With r²SCAN+U shifted to the HSE06 gap, we obtain for Ni2O4Zn (space group No. 141) a calculated absorption edge offset above Eg of 0.36 eV, an absorption threshold for vertical transitions at α = 10 μm⁻¹ of 2.12 eV, a direct contribution to the absorption coefficient at 589 nm of 8.5 per μm and a photovoltaic efficiency limit of a 0.5 μm film from direct optical transitions of 17.9 %.

Calculations on CsPaAs2 (space group R-3m) with r²SCAN+rVV10 shifted to the HSE06 gap yield a calculated absorption edge offset above Eg of 0.06 eV, an absorption threshold for vertical transitions at α = 10 μm⁻¹ of 2.09 eV, a direct contribution to the absorption coefficient at 589 nm of 15 per μm and a photovoltaic efficiency limit of a 0.5 μm film from direct optical transitions of 22.9 %.

With r²SCAN+rVV10 shifted to the HSE06 gap, we obtain for RbCu2ThCl8 (space group P-1) a calculated absorption edge offset above Eg of 0.00 eV, an absorption threshold for vertical transitions at α = 10 μm⁻¹ of 0.91 eV, a direct contribution to the absorption coefficient at 589 nm of 1.0 per μm and a photovoltaic efficiency limit of a 0.5 μm film from direct optical transitions of 13.5 %.

Calculations on CuEuH4K (space group No. 11) with r²SCAN shifted to the HSE06 gap yield a calculated absorption edge offset above Eg of 0.02 eV, an absorption threshold for vertical transitions at α = 10 μm⁻¹ of 2.43 eV, a direct contribution to the absorption coefficient at 589 nm of 0.00 per μm and a photovoltaic efficiency limit of a 0.5 μm film from direct optical transitions of 17.3 %.